First-principles data

crystal	space group	case	method	remark	γ_surf [J/m²]
YbHgSn	P63mc	(11-20) surface, 4.8 Å film	DFT (r2SCAN)	doubtful: it includes the strain energy of another functional's geometry	0.9
Ti2Ga3	P4/m	(110) surface, 17.6 Å film	r2SCAN+SOC	doubtful: it includes the strain energy of another functional's geometry	2.1
tolovkite (IrSbS)	#198	(001) surface plane, film thickness 6.0 Å	HISS	doubtful: it includes the strain energy of another functional's geometry	1.3
Cu₂Ni₃Sn₂	#8	(010) surface plane, film thickness 5.8 Å	hybrid DFT (HSE06)	doubtful: it includes the strain energy of another functional's geometry	1.1
Zn₃SeTe₂	#186	(101̄0) surface plane, film thickness 10.9 Å	DFT-PBEsol	-	0.3
Ti₂Au₂C	#166	(101̄1) surface plane, film thickness 10.5 Å	hybrid DFT (HSE06)	doubtful: it includes the strain energy of another functional's geometry	1.7
ScPd2In7	I4/mmm	(100) surface, 6.8 Å film	DFT (r2SCAN)	-	0.9
WSTe	#216	(001) surface plane, film thickness 5.1 Å	PET-OMAD-S (machine-learned potential)	-	0.6
CaMg₆Zn₆	#191	(101̄1) surface plane, film thickness 8.4 Å	hybrid DFT (HSE06)	doubtful: it includes the strain energy of another functional's geometry	0.8
Ti₂Nb₂CN₃	#99	(110) surface plane, film thickness 10.8 Å	r2SCAN+rVV10	-	1.7
La₂RuIr₃	#194	(101̄0) surface plane, film thickness 9.4 Å	hybrid DFT (HSE06)	doubtful: it includes the strain energy of another functional's geometry	1.6
Cs₂PdTe₂	#71	(010) surface plane, film thickness 8.2 Å	DFT-PBEsol	-	0.3
Fe₂Co₃Ni₂	#160	(112̄0) surface plane, film thickness 3.7 Å	DFT (r2SCAN)	-	2.4
antifluorite Li₂O	-	(110) surface plane, film thickness 8.1 Å	vdW-DF3-opt1	doubtful: it includes the strain energy of another functional's geometry	1.2
CaLa3Pt2	Pmc21	(110) surface, 13.0 Å film	WC	doubtful: it includes the strain energy of another functional's geometry	0.9
Ti3TaSn2	P-3m1	(10-10) surface, 4.0 Å film	DFT (r2SCAN)	-	1.8
Ni₃Al	#194	(0001) surface plane, film thickness 8.1 Å	hybrid DFT (HSE06)	doubtful: it includes the strain energy of another functional's geometry	1.7
HgZn₄S₄Se	#44	(100) surface plane, film thickness 7.8 Å	mBEEF	doubtful: it includes the strain energy of another functional's geometry	0.4
L12 Pt₃Sn	#221	(311) surface plane, film thickness 6.0 Å	hybrid DFT (HSE06)	doubtful: it includes the strain energy of another functional's geometry	1.7
Mn₂Pd₃Au₆	#12	(001) surface plane, film thickness 9.8 Å	optB86b-vdW	doubtful: it includes the strain energy of another functional's geometry	1.7
BaCaLa	P4/nmm	(100) surface, 3.9 Å film	DFT (r2SCAN)	doubtful: a label or description may not fit the structure that was computed	0.5
Ta₃Mo₄	#139	(101) surface plane, film thickness 9.5 Å	EAM (force field)	-	2.5
La₂Ag₂O₅	#12	(100) surface plane, film thickness 12.3 Å	r2SCAN+D3(BJ)	-	0.9
Ba3Au4Cu2	C2/m	(010) surface, 4.6 Å film	DFT (r2SCAN)	-	0.8
Mg₃Y₄Bi	#166	(112̄0) surface plane, film thickness 13.3 Å	hybrid DFT (HSE06)	doubtful: it includes the strain energy of another functional's geometry	0.9
CaNi₂Cu₄	#139	(101) surface plane, film thickness 7.6 Å	HISS	doubtful: it includes the strain energy of another functional's geometry	1.5
ScInZnSe₃	#63	(110) surface plane, film thickness 7.5 Å	DFT (r2SCAN)	-	0.4
Mg₅TiIr₆	#71	(001) surface plane, film thickness 19.5 Å	DFT-PBEsol	-	1.8
ZrGe₃	#63	(001) surface plane, film thickness 9.6 Å	PET-OMat-S (machine-learned potential)	-	0.9
BaPt2Sb2	C2/m	(110) surface, 19.1 Å film	DFT (LDA)	doubtful: it includes the strain energy of another functional's geometry	0.9
CdAs₂	#92	(001) surface plane, film thickness 10.3 Å	DFT (r2SCAN)	-	0.3
Ti6GaC	R-3	(11-20) surface, 11.6 Å film	PET-OMat-S (machine-learned potential)	-	1.8